Simulation summary

* RhCl₃/RhAl(110) with mixed Al/Rh termination: rev-vdW-DF2 (remark: some starts fell apart, so it may be short-lived) closest Rh(ads)–Al(surf) contact 2.53 angstrom, shortest bond from adsorbate Rh to surface Rh 2.62 angstrom, closest Cl(ads)–Rh(surf) contact 2.48 angstrom, closest Cl(ads)–Al(surf) contact 2.55 angstrom, longest intra-adsorbate Rh-Cl bond length 2.55 angstrom